Simulation summary

According to r²SCAN+rVV10, MoCl5 adsorbed on a full inhibitor layer of (dimethylamino)trimethylsilane (bound by SiMe3(NMe2) → SiC3H9* + C2H6N*; 0.8 per nm²) on clean amorphous HfO2 (slab cell with a surface area of 1.19 nm²) (remark: one patch of a glass that a learned potential made) has a minimum Cl(molecule)–Hf(surface) distance of 2.51 Å, a minimum Mo(molecule)–O(surface) distance of 1.76 Å, an elevation of the precursor's Mo above the highest non-hydrogen atom of the undisturbed layer of -1.3 Å and a Bader charge of the adsorbate of -0.50 e.